First-principles data

SrAuP (space group P63/mmc), (11-20) surface, 6.5 Å film by DFT (r2SCAN) → surface energy γ 0.91 J/m²
MgHfBi (space group P4/nmm), (100) surface, 6.5 Å film by PET-OMat-S (machine-learned potential) → surface energy γ 0.99 J/m²
Sc2GeTe4 (space group I-4m2), (100) surface, 8.7 Å film by DFT-PBEsol → surface energy γ 0.36 J/m²
rhombohedral RhAl3S6 (11-20) surface (space group R-3), film thickness 12.0 Å by r2SCAN+D3(BJ)-ATM → surface energy γ 0.85 J/m²
B19 MoRh (100) surface, film thickness 8.8 Å by HSE03 (remark: doubtful: it includes the strain energy of another functional's geometry) → surface energy γ 2.48 J/m²
cubic Cs2AgRhF6 (110) surface (space group Fm-3m), film thickness 12.4 Å by DFT (r2SCAN) → surface energy γ 0.44 J/m²
CaMnSb2 (space group P4/nmm), (101) surface, 7.9 Å film by hybrid DFT (HSE06) (remark: not the ground state; doubtful: it includes the strain energy of another functional's geometry) → surface energy γ 0.91 J/m²
tetragonal Ti5Rh4Pt (110) surface (space group P4/mmm), film thickness 4.1 Å by PET-OMat-S (machine-learned potential) → surface energy γ 1.88 J/m²
InAl2As3 (space group Cc), (010) surface, 6.2 Å film by r2SCAN+D4 → surface energy γ 0.88 J/m²
monoclinic Cd3SeTe2 (010) surface (space group Cc), film thickness 20.2 Å by DFT-PBEsol → surface energy γ 0.30 J/m²
orthorhombic RuPdGeSi (010) surface (space group Pmn2_1), film thickness 11.3 Å by SevenNet-l3i5 (machine-learned potential) → surface energy γ 1.21 J/m²
MgLaNi2Ga2 (space group P-3m1), (11-20) surface, 6.3 Å film by DFT (LDA) (remark: doubtful: it includes the strain energy of another functional's geometry) → surface energy γ 1.44 J/m²
cubic MgPtIn (110) surface (space group F-43m), film thickness 11.1 Å by DFT (r2SCAN) → surface energy γ 0.99 J/m²
tetragonal V2Pd (100) surface (space group P4/nmm), film thickness 4.4 Å by DFT (r2SCAN) → surface energy γ 2.37 J/m²
rhombohedral RaWF6 (11-20) surface (space group R-3m), film thickness 7.6 Å by N12 (remark: doubtful: it includes the strain energy of another functional's geometry) → surface energy γ 0.17 J/m²
trigonal Ru3CuAl2 (10-10) surface (space group P-3m1), film thickness 7.3 Å by PET-OMat-S (machine-learned potential) → surface energy γ 2.02 J/m²